Calculated properties

We ran HSE06-D3(BJ)//r²SCAN+rVV10 on the etch step (*Si)2(*SiCl)SiCl + HCl(g) → (*Si)2SiCl2 + *SiHCl (HCl breaking the Si-Si dimer bond; biaxially strained by +2%) on Si(100)-(2×1), with one Cl on each dimer atom (1.23 nm² cell) (remark: not checked against measurements) and found that its adsorption energy before reaction (negative if bound) is -0.16 eV and its reaction energy (from the separated reactants to the product) is -0.32 eV.
When the reaction O-SiMe3* + Al2Me6 → O-Al2Me5* + SiMe4 (inhibitor's displacement; following O-H* + SiMe3(NMe2) → O-SiMe3* + HNMe2; the grafted Si is bonded to one O of the surface) on α-cristobalite SiO2(101) terminated by 4.9 non-geminal single silanol groups per nm² (in-plane supercell area 1.63 nm²) is calculated with r²SCAN+rVV10 (remark: not checked against measurements), the adsorption energy before reaction (negative if bound) is -0.80 eV, the reaction energy (from the separated reactants to the separated products) is -0.44 eV, the reaction energy (from the separated reactants to the separated products, at the best site found) is -0.74 eV, the reaction energy (from the separated reactants to the adsorbed products, before desorption) is -0.93 eV and the desorption energy of the gaseous product is 0.50 eV.